## low-density amorphous structure of InGaZnO4 at 5.53 grams per cubic centimetre, O atom (bonded to 3 In and 1 Zn; 3.40 Å from the defect) at an O vacancy (charge 0; the missing O was bonded to 3 In and 1 Ga; nearest metals In at 1.7 Å, Ga at 1.8 Å, In at 2.4 Å, In at 2.6 Å and Zn at 3.3 Å)
r2SCAN results
remark: not checked against measurements; a learned potential made the glass; with the core hole its sign may differ
O 1s binding energy shift in the initial-state approximation, relative to the O mean in the pristine film: -0.44 eV
initial-state contribution to the O 1s binding energy shift, referenced to the same atom with no defect present: -0.10 eV

## amorphous 2:3:1 indium-gallium-zinc oxide, O atom (bonded to 3 Ga; 2.97 Å from the defect) at interstitial H (charge -1; as a hydroxyl; nearest metals Ga at 2.5 Å, In at 2.5 Å, Ga at 2.6 Å, Ga at 3.0 Å and Ga at 3.0 Å)
r2SCAN results
remark: not checked against measurements; a learned potential made the glass; it may ionize in a larger cell; metals trap two of the electrons, and in HSE06 such forms are almost never as stable as charge +1; without the cell's charged background, about 0.2 eV higher per unit of positive charge; with the core hole its sign may differ
O 1s binding energy shift in the initial-state approximation, relative to the O mean in the pristine film: 0.76 eV
initial-state contribution to the O 1s binding energy shift, referenced to the same atom with no defect present: -0.04 eV

## amorphous GaZnO_x (Ga/Zn = 1/2), O atom (bonded to 2 Ga and 2 Zn; 3.89 Å from the defect) at interstitial H (charge -1; as a hydroxyl; nearest metals Zn at 2.4 Å, Ga at 2.4 Å, Zn at 2.4 Å, Zn at 2.7 Å and Zn at 2.7 Å)
r2SCAN results
remark: not checked against measurements; a learned potential made the glass; metals trap two of the electrons, and in HSE06 such forms are almost never as stable as charge +1; without the cell's charged background, about 0.2 eV higher per unit of positive charge; with the core hole its sign may differ
O 1s binding energy shift in the initial-state approximation, relative to the O mean in the pristine film: 0.86 eV
initial-state contribution to the O 1s binding energy shift, referenced to the same atom with no defect present: 0.36 eV

## amorphous 2:1:2 indium-gallium-zinc oxide, O atom (bonded to 1 In, 1 Ga and 2 Zn; 2.96 Å from the defect) at an O vacancy holding one H (charge +1; as H on metal; the missing O was bonded to 2 In, 1 Ga and 1 Zn; nearest metals Zn at 1.9 Å, In at 2.2 Å, Ga at 2.4 Å, In at 2.6 Å and Zn at 3.1 Å)
r2SCAN results
remark: not checked against measurements; a learned potential made the glass; without the cell's charged background, about 0.2 eV higher per unit of positive charge; with the core hole its sign may differ
O 1s binding energy shift in the initial-state approximation, relative to the O mean in the pristine film: 0.35 eV
initial-state contribution to the O 1s binding energy shift, referenced to the same atom with no defect present: 0.10 eV

## amorphous 2:2:1 indium-gallium-zinc oxide, O atom (of a hydroxyl; neighbours Ga at 1.83 Å (which has 4 O), In at 2.16 Å (6 O); H at 1.004 Å; 1.0 Å from the defect) at interstitial H (charge +1; as a hydroxyl; nearest metals Ga at 2.3 Å, Ga at 2.5 Å, Ga at 2.6 Å, In at 2.7 Å and In at 3.5 Å)
r2SCAN results
remark: not checked against measurements; a learned potential made the glass; includes a lasting rearrangement of the glass; without the cell's charged background, about 0.2 eV higher per unit of positive charge; with the core hole its sign may differ
O 1s binding energy shift in the initial-state approximation, relative to the O mean in the pristine film: 0.70 eV
initial-state contribution to the O 1s binding energy shift, referenced to the same atom with no defect present: 0.63 eV

## amorphous InZnO_x (In/Zn = 1/1), O atom (bonded to 2 In and 2 Zn; 3.42 Å from the defect) at interstitial H (charge +1; as a hydroxyl; nearest metals Zn at 2.2 Å, Zn at 2.4 Å, Zn at 2.5 Å, In at 2.6 Å and In at 2.7 Å)
r2SCAN results
remark: not checked against measurements; a learned potential made the glass; includes a lasting rearrangement of the glass; without the cell's charged background, about 0.2 eV higher per unit of positive charge; with the core hole its sign may differ
O 1s binding energy shift in the initial-state approximation, relative to the O mean in the pristine film: 0.28 eV
initial-state contribution to the O 1s binding energy shift, referenced to the same atom with no defect present: 0.21 eV

## amorphous GaZnO_x (Ga/Zn = 5/1), O atom (bonded to 3 Ga; 3.42 Å from the defect) at an O vacancy holding two H (charge +2; as one H on metal and a hydroxyl; the missing O was bonded to 2 Ga and 2 Zn; nearest metals Ga at 1.8 Å, Zn at 2.2 Å, Ga at 2.3 Å, Zn at 2.5 Å and Ga at 3.2 Å)
r2SCAN results
remark: not checked against measurements; a learned potential made the glass; without the cell's charged background, about 0.2 eV higher per unit of positive charge; with the core hole its sign may differ
O 1s binding energy shift in the initial-state approximation, relative to the O mean in the pristine film: 0.08 eV
initial-state contribution to the O 1s binding energy shift, referenced to the same atom with no defect present: 0.55 eV

## amorphous 1:2:1 indium-gallium-zinc oxide, O atom (bonded to 1 In and 2 Zn; 3.38 Å from the defect) at interstitial H (charge -1; as a hydroxyl; nearest metals Zn at 2.5 Å, Zn at 2.5 Å, Zn at 2.5 Å, Ga at 3.2 Å and Ga at 3.2 Å)
r2SCAN results
remark: not checked against measurements; a learned potential made the glass; metals trap two of the electrons, and in HSE06 such forms are almost never as stable as charge +1; includes a lasting rearrangement of the glass; without the cell's charged background, about 0.2 eV higher per unit of positive charge; with the core hole its sign may differ
O 1s binding energy shift in the initial-state approximation, relative to the O mean in the pristine film: -0.85 eV
initial-state contribution to the O 1s binding energy shift, referenced to the same atom with no defect present: -0.12 eV